DFT results

| crystal | space group | system | method | remark | result |
|---|---|---|---|---|---|
| (010)-oriented Au1 Cu1 Ni3 Sn2 surface | Cm | t_film = 3.9 Å | DFT (r2SCAN) | - | mean distance to the nearest neighbour 2.425 Å; distance between the film's outermost nuclei 2.551 Å; shortest distance between two atoms 2.347 Å |
| (010)-oriented Ir1 Ni1 Y2 surface | Amm2 | t_film = 11.6 Å | DFT (r2SCAN) | - | density of states within about 0.2 eV of the Fermi level 0.661 states/eV per atom |
| (101̄0)-oriented Mg1 S3 Sr2 surface | P3̄m1 | t_film = 10.5 Å | DFT (LDA) | doubtful: it includes the strain energy of another functional's geometry | surface energy 1.12 J/m2 |
| Al4 Mo1 Nb1 Ni2 | P4̄m2 | neutral Al monovacancy (V_Al) (next to 4 Al, 4 Nb and 4 Ni), 32-atom supercell | HSE12s | - | density of states within about 0.4 eV of the Fermi level 0.588 states/eV per atom |
| ordered LaAs₀.₈Sb₀.₂ | C2/m | - | DFT (r2SCAN) | doubtful: it includes the strain energy of another functional's geometry | formation energy -1.77 eV/atom |
| Ag3 Pd1 Si4 Zn2 | C2 | - | HSE12 | - | computed band gap 0.00 eV |
| cubic RbPbBr₃ | Pm3̄m | - | SCAN | - | electron effective mass 0.22 m_e |
| Ba1 P1 Sb2 | C2/m | - | hybrid DFT (HSE06) | - | computed band gap 0.35 eV |
| (100)-oriented Al4 Cu1 Ni1 Ru2 surface | I4mm | t_film = 10.0 Å | r2SCAN+rVV10 | - | density of states within about 0.2 eV of the Fermi level 0.509 states/eV per atom |
| Ba3 O9 W2 | R3̄c | Al-for-W substitution (Al_W), 1 of 4 replaced | hybrid DFT (HSE06) | - | computed widest gap near the Fermi level 2.405 eV; computed gap between filled and empty levels 2.401 eV; net spin moment of the cell 3 μB; largest spin moment on one atom 0.708 μB |
| Mg1 Pb3 S4 | R3̄m | neutral S monovacancy (V_S) (next to 6 Pb), 32-atom supercell, elemental reference states | DFT (PBEsol) | - | formation energy 2.03 eV |
| full-Heusler Co₂MnGa | - | Hf-for-Mn substitution (Hf_Mn), doped with 25% hafnium | DFT (r2SCAN) | - | density of states within about 0.4 eV of the Fermi level 0.687 states/eV per atom; spin polarisation near the Fermi level 10.16 %; net spin moment of the cell 14.14 μB; largest spin moment on one atom 3.170 μB |